First-principles data

When a free-standing 2D crystal of MoWS2Te2 (under an in-plane biaxial strain of +3%) is calculated with DFT (PBEsol), the calculated direct band gap is 1.105 eV.

When cubic Ba2SbTaO6 (Fm-3m, cubic) (at 5 GPa) is calculated with DFT (PBEsol), the calculated direct band gap is 1.413 eV.

We ran DFT (PBEsol) on monoclinic PdPtCoFe9 (Pm, monoclinic) (uniaxial strain ∥ [001]: +1.6%, transverse dimensions constant) and found that its average nearest-neighbor distance ⟨dNN⟩ is 2.465 Å, its min. Pd–1NN distance is 2.472 Å and its distance from Pd to its farthest first-shell neighbor is 3.160 Å.

We ran PBE+D3(BJ) on hexagonal LaAgF4 (P-6m2, hexagonal) and found that its ΔHf is -3.2 eV/atom.

When SnSi2 (P6/mmm) is calculated with DFT-LDA, the ΔHf is 0.5 eV/atom.

When HfTa2Mn2Ga6 (Pmmn) is calculated with DFT (PBE), the highest spin magnetic moment among all atomic sites is 2.270 Bohr magnetons.

When tetragonal ordered InP0.5As0.5 (P-4m2, tetragonal) is calculated with DFT (PBE), the cell volume per atom is 28 Å3/atom.

When a free-standing 2D crystal of GeS is calculated with DFT (PBE), the conduction band minimum below the vacuum level is 3.3 eV.